First-principles data

We ran PET-MAD-S 1.6 (machine-learned potential) on Al incorporated on the Si sublattice (site 1 of 2) in WNb₃Si₂C₆ [P3m1, no. 156] (substitution level 1/6) and found that its substitution energy is -0.39 eV.
We ran HSE03 on a 2D slab of ReMo₄S₈Se₂ [Cm, no. 8] (thickness 1 layer) (remark: doubtful: the average over energy may be far from the value at the Fermi level itself, and can even change the other way) and found that its density of states within about 0.2 eV of the Fermi level is 0.287 states/eV per atom.
We ran PBEsol on a (112̄0)-oriented Al₄Co₃ surface [R3m, no. 160] (slab thickness = 6.8 Å) and found that its net magnetic moment is 0.51 μB/atom.
We ran r²SCAN-L on β-Y2Si2O7 [C2/m] and found that its calculated widest gap near the Fermi level is 5.086 eV and its calculated gap between filled and empty levels is 5.086 eV.
We ran M06-SX on Si incorporated on the Al sublattice (9-fold site) in Al₃Ru [P4₂/mnm, no. 136] (substitution level 1/24) and found that its calculated widest gap near the Fermi level is 0.367 eV and its calculated gap between filled and empty levels is 0.000 eV.
When Ir₃Ca₅S₉O₃ [P6̄2m, no. 189] is calculated with PBEsol, the density of states within about 0.4 eV of the Fermi level is 0.525 states/eV per atom, the spin polarisation near the Fermi level is 1.38 %, the elastic constant C11 is 51.40 GPa, the elastic constant C12 is 60.83 GPa, the elastic constant C13 is 38.13 GPa and the elastic constant C33 is 187.2 GPa.
We ran PBEsol on Sn substituting for Si in Ti5GeSi2 [Fmmm] (1 in 8) and found that its substitution energy is 1.87 eV.
We ran HSE12 on La2PTe [R-3m] and found that its density of states within about 0.4 eV of the Fermi level is 0.326 states/eV per atom.
When ReSi5N8 [P1] (far pair) is calculated with r²SCAN+rVV10 (remark: doubtful: the reference from which the result counts may be unsound), the interaction energy of the pair (negative for attraction) is 0.335 eV.
We ran BEEF-vdW on Ga₆Nb₁₂BC₅ [P3̄1m, no. 162] (remark: doubtful) and found that its energy of mixing from Nb2GaC and Nb2GaB in the P63/mmc structure is -6.881 meV/atom.
When a neutral Ga vacancy (5-fold site) in Ca2Rh4InGa3 [P-4m2] (30-atom cell, from the pure elements) is calculated with r2SCAN, the formation energy is 2.67 eV.
We ran HSE06 on a (110)-oriented ordered Mg₀.₈Zn₀.₂In surface [P4/mmm, no. 123] (slab thickness = 6.7 Å) (remark: doubtful) and found that its density of states within about 0.2 eV of the Fermi level is 0.418 states/eV per atom.